Computed values

We ran N12 on In₅PAsSb₃ [Imm2, #44] and found that its computed band gap is 0.00 eV.
When Cu₂IrAg [Pmmm, #47] is calculated with hybrid DFT (HSE06), the computed band gap is 0.00 eV.